HfTaC2 [R-3m] was studied in GGA-PBEsol (remark: doubtful: it includes the strain energy of another functional's geometry), where its energy of formation equals -0.87 eV per atom.
CoPt2Fe [I-4m2] was studied in WC, where its computed band gap equals 0.00 eV.
Within GGA-PBE, WTiO4 [Cmmm] (remark: doubtful: it includes the strain energy of another functional's geometry) is found to have an energy of formation of -2.39 eV per atom.
Al6N5P [P3m1] (ε_biax = -2% in the (0001) plane) was studied in GGA-PBEsol, where its strain normal to the (0001) plane equals 1.622 %.